Calculated properties

Task: estimate the PBEsol, from the Fermi surface result for Al5NaGe (P4/nmm, #129).
Answer: mean plasma frequency 6.40 eV

Q: What does HSE06, on the structure from r2SCAN+rVV10 give for InAlSb2 (P-4m2)?
A: The high-frequency dielectric constant (HSE06) is 11.44.

Q: What does PBEsol, at 300 K with vibrations give for ErGa4 (Imma)?
A: The vibrationally corrected PBEsol equilibrium volume at 300 K is 18.25 Å³ per atom.

Q: What does r2SCAN+U give for CrLi2O3 (Cmc2_1, #36)?
A: The volume per atom is 10.6 Å³ per atom.

Q: What does DFT-r2SCAN give for ReW2 (P-3m1, #164)?
A: The magnetization M is 0.00 Bohr magnetons per atom.

Q: What does r2SCAN, for the best-conducting or the mean polarisation give for GaCoTh (P-62m, #189)?
A: The lowest plasmon energy for the most conductive or the average polarisation is 15.09 eV.

Q: What does r2SCAN, of the electrons alone give for AlNaCs2P2 (Ibam, #72)?
A: The refractive index n is 2.377 and the Δn is 0.257.

Q: What does r2SCAN+rVV10 give for PdBaP2 (Cmcm, #63)?
A: The density is 5.38 g/cc, the energy above the lowest-energy combination of other phases is -22 meV atom⁻¹, the cohesive energy is 4.43 eV/atom and the N(EF) is 0.19 per eV per atom.

Task: estimate the DFT-r2SCAN result for Ni2SrGe2 (I4/mmm, #139).
Answer: width of the hyperbolic energy window 0.00 eV, CIELAB chroma 5, L* value 71, CIE a* -4, b* -4 and smallest principal value of ħω_p 4.67 eV

Task: estimate the the Bethe-Salpeter equation (on r2SCAN's bands, from G0W0's gap) result for CsInBr3 (Fm-3m) (gap: G0W0).
Answer: theoretical excitation energy of the lowest bright exciton (using the G0W0 quasiparticle gap) 2.31 eV

Q: What does DFT-r2SCAN give for LiMgPd2 (P4/mmm)?
A: The magnetization M is 0.00 Bohr magnetons per atom.

Q: What does DFT-PBEsol give for epsilon-niobium nitride?
A: The ρ(300 K) for 8 nm × 8 nm wire is 50.0 μΩ·cm.

Q: What does DFT-r2SCAN give for Cs2AgBiCl6 double perovskite (Fm-3m)?
A: The high-frequency dielectric constant ε∞ (r2SCAN) is 3.83.

Q: What does DFT-r2SCAN give for LiCsO (P2_1/c, #14)?
A: The magnetization M is 0.00 Bohr magnetons per atom.

Task: estimate the r2SCAN+rVV10 result for Li3NbS4 (Pm-3m).
Answer: theoretical band-gap energy 0.00 eV

Task: estimate the DFT-r2SCAN result for Ti4In2ON (P-3m1).
Answer: formation energy -1.31 eV/atom

Task: estimate the DFT-r2SCAN result for TiAlO3 (R32, #155).
Answer: density 4.30 g/cc, energy above the lowest-energy combination of other phases 77 meV atom⁻¹ and cohesive energy 6.52 eV/atom

Task: estimate the DFT-r2SCAN result for RbLiTeO3 (R3m).
Answer: theoretical smallest valence-to-conduction band separation at the same k-point 3.23 eV

Task: estimate the r2SCAN+rVV10 result for defect chalcopyrite cadmium thioaluminate.
Answer: magnetization M 0.00 Bohr magnetons per atom

Task: estimate the DFT-r2SCAN result for Pb3Sr3BaSi (Imm2, #44).
Answer: density 6.13 g/cc, cohesive energy 3.22 eV/atom and N(EF) 0.313 per eV per atom

Q: What does DFT (LDA) give for Sc(SCN)S (P21/m) (remark: without LO-TO splitting)?
A: The highest-frequency Γ mode without LO–TO splitting is 2008 cm^-1.

Task: estimate the r2SCAN+rVV10 result for AlGaCaAs2 (R3m, #160).
Answer: volume per atom 22.8 Å³ per atom

Q: What does DFT-HSE06 give for Cd7Se6Cl2 (P-4m2, #115)?
A: The theoretical band-gap energy is 1.76 eV.

Task: estimate the r2SCAN+D4 result for Bi2Ti2PoS4 (P-6m2).
Answer: formation energy -0.95 eV/atom